Calculated properties

a parallel bilayer of BN in Ab Ab stacking, at +2% biaxial strain, sites lettered from the bottom, anions in capitals / optB86b-vdW (remark: not checked against measurements; sensitive to the choice of valence shells) / energy relative to Ab Bc stacking: 29.72 meV per unit cell / interlayer distance between facing atomic planes: 3.566 Å